Computed values

DFT (r2SCAN) predicts that TaN (P-6m2) (WC-type structure, in biaxial tension in (0001), equal strains in the plane, free along its normal) (remark: past the first instability in r2SCAN) has a Ta-N bond length (most elongated bond) under a biaxial strain of 16% of 2.409 Å, a Ta-N bond length (most elongated bond) under a biaxial strain of 18% of 2.435 Å, a Ta-N bond length (most elongated bond) under a biaxial strain of 20% of 2.460 Å, a Ta-N bond length (most elongated bond) under a biaxial strain of 22% of 2.486 Å, a Ta-N bond length (most elongated bond) under a biaxial strain of 24% of 2.512 Å and a Ta-N bond length (most elongated bond) under a biaxial strain of 26% of 2.538 Å.